DFT results

## B20 CoSi(001) / 4 atomic planes of bcc Ta(110) / B20 CoSi(001) junction, stack listed bottom to top, 5:12:5 surface unit cells, maximum strain 3.2%, twist between close-packed rows of successive crystals 8° then 8°
DFT-r2SCAN results
remark: an idealized interface
net Bader charge per unit area of the lower CoSi: -4.7 e/nm²
net Bader charge per unit area of the Ta: 9.4 e/nm²
net Bader charge per area of the upper CoSi: -4.7 e/nm²